DFT results

| formula | case | theory | remark | result |
|---|---|---|---|---|
| α-cristobalite SiO2(101) with 4.9 single silanols per nm² | C atom (in a molecule with no bond to the surface; bonded to 3 H and C; one of 3 alike) of intact adsorbed (2,4-dimethylpentadienyl)(ethylcyclopentadienyl)ruthenium, coverage 0.61 per nm² | r²SCAN ΔSCF on r²SCAN+rVV10 geometries | not checked against measurements | core-level C 1s binding-energy shift (relative to C bonded to 3 H and C in gaseous Ru(EtCp)(dmpd), C-C 1.50 Å) -0.05 eV; initial-state part of the C 1s shift (relative to C bonded to 3 H and C in gaseous Ru(EtCp)(dmpd), C-C 1.50 Å) 0.61 eV; final-state (screening) part of the C 1s shift (relative to C bonded to 3 H and C in gaseous Ru(EtCp)(dmpd), C-C 1.50 Å) -0.66 eV |
| α-Al2O3(1-102) after hydroxylation, with 4.1 OH/nm² in terminal and 4.1 OH/nm² in bridging positions | C atom (in C5H7O2; bonded to O and 2 C; one of 2 alike) of reacted acetylacetone (enol) (split into C5H7O2 (on Al) and H (on O)), coverage 0.82 per nm² | HSE06 ΔSCF on r²SCAN+rVV10 geometries | not checked against measurements; other products may be lower | core-level C 1s binding-energy shift (relative to C bonded to O and 2 C in gaseous Hacac, C-O 1.25 Å, C-C 1.43 to 1.50 Å) -0.47 eV |
| bare monoclinic HfO2(-111) | C atom (bonded to H and 2 C; one of 4 alike) of intact adsorbed MgCp2, coverage 0.76 per nm² | r²SCAN ΔSCF on r²SCAN+rVV10 geometries | not checked against measurements; partly dissociated, with a bond stretched by over 18% | core-level C 1s binding-energy shift (relative to C bonded to H, 2 C and Mg in gaseous MgCp2) -0.81 eV; initial-state part of the C 1s shift (relative to C bonded to H, 2 C and Mg in gaseous MgCp2) 0.65 eV; final-state (screening) part of the C 1s shift (relative to C bonded to H, 2 C and Mg in gaseous MgCp2) -1.46 eV |
| Ru(0001) with one hcp-bound O atom per four top-layer Ru atoms (2×2 periodicity) | C atom (bonded to 2 H, N and C) of intact adsorbed (3-aminopropyl)triethoxysilane, coverage 0.57 per nm² | PBEsol ΔSCF on r²SCAN+rVV10 geometries | not checked against measurements | core-level C 1s binding-energy shift (relative to C bonded to 2 H, N and C in gaseous APTES, after adding the adsorbate-free surface's work function) 0.19 eV |